At the rev-vdW-DF2 level, NH-precovered Mo(110) (9.1 NH per nm²) with adsorbed Mo(CO)₆ (1.75 nm² cell) shows a shortest bond from adsorbate Mo to surface Mo of 2.91 Å, a shortest bond from adsorbate C to surface Mo of 2.06 Å, a shortest bond from adsorbate O to surface Mo of 2.10 Å, a longest Mo-C bond length within the adsorbate of 2.20 Å and a longest C-O bond length within the adsorbate of 1.36 Å.